Simulation summary

MgCoGa (P4₁22), double counting: fixed, bands: pbesol, kelvin: 600
functional: PBEsol+DMFT at 600 K with a fixed double counting, paramagnetic
Eg (DMFT, paramagnetic): 0.0 eV
correlation-induced mass enhancement calculated with DMFT: 1.63
γ per formula unit (DMFT): 12.1 mJ/(mol K²)
largest persistent on-site moment along one axis in the paramagnetic DMFT solution: 0.41 Bohr magnetons
largest single-axis instantaneous local moment from dynamical mean-field theory: 1.41 Bohr magnetons